Formula  System  Functional  Remark  Result
bare c(4×4)β-reconstructed GaAs(001) surface  reaction Zn(CH3)2(g) → ZnCH3* + CH3* (dissociative adsorption) at the two atoms of one dimer (bare As and bare As), middle dimer in its block, cell area 1.28 nm²  HSE06-D3(BJ)//r2SCAN+rVV10  r2SCAN+rVV10 missed its lab check on barriers; other bonds change too  E_a (relative to the adsorbed state) 1.27 eV; apparent barrier referenced to separated reactants 0.67 eV; ΔE‡_rev 2.04 eV; energetic span of the reaction path (largest rise from any state to a later one) 1.27 eV
α-cristobalite SiO2(101) with 4.9 single silanols per nm²  reaction O-H* + InCl3 → O-InCl2* + HCl (first ligand exchange), 1.63 nm² cell  RPBE//r2SCAN+rVV10  r2SCAN+rVV10 missed its lab check on barriers  forward barrier from the adsorbed state 0.99 eV; E(TS) − E(separated reactants) 0.49 eV; E_a,rev (from adsorbed products) 0.12 eV; overall E_a (max. rise from any state to a later state, incl. desorption) 0.99 eV
otherwise H-covered Si(001) with a (2×1) reconstruction  reaction SiH2Cl* → SiH* + HCl(g) (elimination from an adsorbed fragment; the group's Cl leaves with one of its own H atoms) at the two atoms of one dimer (Ge-SiH2Cl and Ge-H), surface supercell of 2.36 nm²  r2SCAN+rVV10  not checked against measurements  forward barrier from the beginning of the reaction path 2.94 eV; activation energy of the reverse reaction starting from the adsorbed products 0.32 eV; effective energy barrier including the desorption step (largest climb from any state to any later state) 2.94 eV
(0001) surface of GaN, hydrogen-terminated away from the reaction site  reaction NH3(g) + CH3* → NH2* + CH4(g) (exchange with a surface group; the molecule's H atom bonds to the surface group's C atom, and the rest of the molecule stays on the surface) at a surface B atom next to Ga, θ_H = 0.75 ML, neighbouring Ga site occupied by H, cell area 1.05 nm²  rev-vdW-DF2//r2SCAN+rVV10  not checked against measurements  E_a (relative to the adsorbed state) 1.85 eV; apparent barrier referenced to separated reactants 0.14 eV; activation energy of the reverse reaction starting from the adsorbed products 1.19 eV
Si(100)-(2×1):H with one H on each dimer atom  etch step (*Si)2(*SiH)SiH + H2O(g) → (*Si)(*SiH)SiH(OH) + *SiH (H2O breaking the Si-Si back bond), cell area 1.18 nm²  rev-vdW-DF2//r2SCAN+rVV10  r2SCAN+rVV10 missed its lab check on barriers  activation energy E_a, referenced to the adsorbed state 1.50 eV; energy of the TS referenced to the separated reactants 1.29 eV; activation barrier in the reverse direction 1.30 eV; effective barrier, defined as the largest rise from any state to a later state 1.50 eV
4H-SiC(000-1) with single-bilayer steps and hydrogen passivation everywhere but the reaction site  reaction CH3* → CH2* + H* (decomposition of an adsorbed fragment; the group's H moves to a surface Si atom that is two bonds from its site) at two neighbouring atoms of a step's edge (Si-CH3 and bare Si), surface supercell of 2.62 nm²  r2SCAN+rVV10  this method missed its lab check on barriers  reaction barrier 1.40 eV; ΔE‡_rev 0.93 eV
β-ZrF4 (100) surface  ligand transfer F* + AlH(CH3)2 → H* + AlF(CH3)2, which hands H to a top Zr atom (originally bonded to 6 F), cell area 1.54 nm²  HSE06-D3(BJ)//r2SCAN+rVV10  r2SCAN+rVV10 missed its lab check on barriers; a higher saddle may lie on the way; a lower path may exist  activation energy E_a, referenced to the adsorbed state 0.65 eV; energy of the TS referenced to the separated reactants -1.14 eV; E_a,rev (from the adsorbed products) 0.35 eV; overall activation barrier including product desorption (maximum energy increase from any state to a subsequent one) 2.26 eV
clean (110) surface of tungsten  reaction Hacac → acac* + H* (by O-H scission; Hacac = acetylacetone (enol)), supercell area of 1.13 nm²  r2SCAN+rVV10  this method missed its lab check on barriers  activation energy E_a referenced to the adsorbed state 0.99 eV; transition-state energy referenced to the reactants at infinite separation -2.13 eV
hydroxylated hexagonal La2O3(0001), with 10.0 OH per nm²  reaction O-HfCl3* + H2O → O-HfCl2(OH)* + HCl (co-reactant's ligand exchange; following O-H* + HfCl4 → O-HfCl3* + HCl; the grafted Hf is bonded to one O and two OH of the surface), 1.20 nm² cell  HSE06-D3(BJ)//r2SCAN+rVV10  r2SCAN+rVV10 missed its lab check on barriers; a higher saddle may lie on the way; a lower path may exist; the barrier may be largely the molecule's release from another site  E_a (relative to the adsorbed state) 1.68 eV; apparent barrier referenced to separated reactants 0.75 eV; reverse barrier from an intermediate 1.28 eV
clean Ge(100)-p(2×2) with buckled dimers  reaction AsH3 → AsH2* + H*, supercell area of 1.28 nm²  optB88-vdW//r2SCAN+rVV10  r2SCAN+rVV10 missed its lab check on barriers; a lower path may exist  activation energy E_a referenced to the adsorbed state 0.47 eV; transition-state energy referenced to the reactants at infinite separation -0.18 eV
amorphous Si3N4 with 4.3 NH2 and 4.3 NH per nm²  reaction RuO4 → RuO4* (in which the surface's Si-N bond parts) at a full inhibitor layer of butylamine (bound by BuNH2 → C4H11N*; 1.7 per nm²), less one molecule per cell,, 1.16 nm² cell  optB88-vdW//r2SCAN+rVV10  not checked against measurements; a lower path may exist; from a constrained structure, not a true saddle; its edge-sharing tetrahedra may be unusually reactive; one patch of a glass that a learned potential made; the adsorbed precursor is ionized, so this holds only at about one per cell; the slab has a lower form  activation energy E_a referenced to the adsorbed state 2.58 eV
amorphous TiO2 with 4.1 OH per nm²  reaction O-H* + HfCp2Me2 → O-Hf(C5H5)2Me* + CH4 (HfCp2Me2 = bis(cyclopentadienyl)dimethylhafnium), 1.46 nm² cell  HSE06-D3(BJ)//r2SCAN+rVV10  r2SCAN+rVV10 missed its lab check on barriers; one patch of a glass that a learned potential made  activation energy E_a referenced to the adsorbed state 0.41 eV; transition-state energy referenced to the reactants at infinite separation -0.96 eV
H-capped InP(001)-2×2  reaction Zn(CH3)2(g) + H* → ZnCH3* + CH4(g) (exchange with a surface group; the molecule's C atom bonds to the surface group's H atom, and the rest of the molecule stays on the surface) at a surface P atom, each dimer carrying one hydrogen atom, supercell area 1.39 nm²  rev-vdW-DF2//r2SCAN+rVV10  not checked against measurements  E_a (relative to the adsorbed state) 1.04 eV; apparent barrier referenced to separated reactants 0.58 eV; activation energy of the reverse reaction starting from the adsorbed products 1.85 eV; effective energy barrier including the desorption step (largest climb from any state to any later state) 1.04 eV
(110) surface of CuCl  ligand transfer Cl* + CF3COOH → CF3COO* + HCl, which hands CF3COO to a top Cu atom (originally bonded to 3 Cl), cell area 1.60 nm²  RPBE//r2SCAN+rVV10  r2SCAN+rVV10 missed its lab check on barriers; no saddle was found; the ligand ends on another atom; the whole slab distorted, so it may not be the real surface  activation energy E_a, referenced to the adsorbed state 0.63 eV
a-SiBCN containing 8 at.% H (Si28B24N54C8H10 cell)  reaction Si-C + HF → Si-F + H-C of one molecule with one Si-C bond, at the bond with the lowest TS energy found  rev-vdW-DF2 on r2SCAN+rVV10 geometries  barely checked against measurements; the glass is a bond-switching model; this glass's gap and easiest reactions may be those of defects; probably about 0.2 eV too low, to judge by coupled cluster on molecules; the molecule may have easier ways to react; the attacked bond doesn't fully break  barrier height from the molecule's lowest-energy configuration adjacent to the bond 0.13 eV
bare (10-10)-oriented wurtzite ZnO surface  etch step CHF3(g) → CHF2 (on 1 O) + F (on 2 Zn) (CHF3 breaking its C-F bond), in-plane cell area of 1.34 nm²  RPBE//r2SCAN+rVV10  not checked against measurements; a lower path may exist  forward barrier from the adsorbed state 2.04 eV; ΔE‡ measured from the separated reactants 2.12 eV; backward activation energy E_a,b 2.47 eV; overall E_a (max. rise from any state to a later state) 2.12 eV
Si0.25Ge0.75(001) 2×1 surface with spectator H adatoms away from the reaction site, its in-plane lattice fixed to that of Si (−3.0% strain)  reaction Si2H6(g) → SiH3* + SiH3* (dissociative adsorption) at the two atoms of one dimer (bare Si and bare Si), surface supercell of 2.36 nm²  HSE06-D3(BJ)//r2SCAN+rVV10 with a ωB97M-V cluster correction  r2SCAN+rVV10 missed its lab check on barriers; one random arrangement of the alloy  E_a (relative to the adsorbed state) 0.44 eV; apparent barrier referenced to separated reactants -0.17 eV; ΔE‡_rev 2.57 eV; energetic span of the reaction path (largest rise from any state to a later one) 0.44 eV
clean (0001) surface of ruthenium  reaction FC6H4NH2 → C6H5FN* + H* (by C-H scission), supercell area of 1.01 nm²  RPBE//r2SCAN+rVV10  r2SCAN+rVV10 missed its lab check on barriers  activation energy E_a referenced to the adsorbed state 0.92 eV; transition-state energy referenced to the reactants at infinite separation 0.20 eV
GaF3(01-12) at its fivefold site  ligand transfer F* + SiCl4 → Cl* + SiFCl3, which hands Cl to a top Ga atom (originally bonded to 5 F), cell area 2.01 nm²  r2SCAN+rVV10  this method missed its lab check on barriers  activation energy E_a, referenced to the adsorbed state 0.35 eV; energy of the TS referenced to the separated reactants -0.39 eV; E_a,rev (from the adsorbed products) 0.74 eV; overall activation barrier including product desorption (maximum energy increase from any state to a subsequent one) 0.54 eV
amorphous Si2N2O with 1.7 NH2, 3.4 OH and 3.4 NH per nm²  reaction Ge2H6 → Ge2H5* + H* (with the H going to the surface's N or O, opening one of the surface's Si-N bonds), 1.18 nm² cell  rev-vdW-DF2//r2SCAN+rVV10  r2SCAN+rVV10 missed its lab check on barriers; an unconfirmed saddle; its edge-sharing tetrahedra may be unusually reactive; one patch of a glass that a learned potential made; the saddle may be that of another motion; the slab has a lower form  activation energy E_a referenced to the adsorbed state 1.52 eV; transition-state energy referenced to the reactants at infinite separation 1.12 eV
amorphous Al2O3 with 7.2×10¹⁴ OH/cm²  reaction C2H5S* → C2H4 + S* + H* at a full inhibitor layer of ethanethiol (bound by EtSH + OH* → C2H5S* + H2O; 4.5 per nm²), supercell area of 1.11 nm²  HSE06-D3(BJ)//r2SCAN+rVV10  r2SCAN+rVV10 missed its lab check on layers' densities and losses; one patch of a glass that a learned potential made; the slab has a lower form  activation energy barrier 2.42 eV; energy of reaction to the adsorbed products 1.86 eV; reaction energy after desorption of the gaseous product 2.10 eV; by-product desorption energy 0.25 eV
a-MgSiO3  reaction Si-O + NH3 → Si-NH2 + H-O of one molecule with one Si-O bond, one representative 1.61 Å bond forming angles of 82°, 99° and 113° at O, with 4 O ligands on the attacked Si and 1 Si and 3 Mg on the leaving O  r2SCAN on r2SCAN+rVV10 geometries  barely checked against measurements; a learned potential made the glass; other bonds change too; probably about 0.2 eV too low, to judge by coupled cluster on molecules; the search is unsure in glasses with a metal; includes the molecule's move from another atom, where it may react more easily; the attacked bond doesn't fully break  barrier height from the molecule's lowest-energy configuration adjacent to the bond 1.62 eV
clean (110) surface of molybdenum  reaction MoO2Cl2 → MoO2Cl2* (between the inhibitors) at a full inhibitor layer of ethanol (bound by EtOH → C2H5O* + ½ H2; 5.9 per nm²), supercell area of 1.54 nm²  optB88-vdW//r2SCAN+rVV10  not checked against measurements; the adsorbed precursor is ionized, so this holds only at about one per cell; the inhibitors move aside, over an unknown barrier; the top may be a constrained point on the way into the layer  activation energy E_a referenced to the adsorbed state 0.37 eV
bare copper (111) facet  etch step NF3(g) → F (on 3 Cu) + NF2 (on 1 Cu) (NF3 breaking its N-F bond), cell area 0.88 nm²  RPBE//r2SCAN+rVV10  not checked against measurements; a structure isn't fully relaxed  activation energy E_a, referenced to the adsorbed state 0.52 eV; energy of the TS referenced to the separated reactants 0.80 eV; activation barrier in the reverse direction 1.51 eV; effective barrier, defined as the largest rise from any state to a later state 0.80 eV